DFT results

compound & case & method & remark & C 1s BE (vs. E$_F$, one-point calibration to experiment) [eV] \\
\hline
Ru(0001)-(2×2) with 0.25 ML of O in hcp sites & C atom (bonded to 3 H and C) of intact adsorbed BuOH, coverage 0.99 per nm² & r²SCAN ΔSCF on r²SCAN+rVV10 geometries & its lab check passed, but had no case like this; the hole is probably overscreened in this small cell & 284.47 \\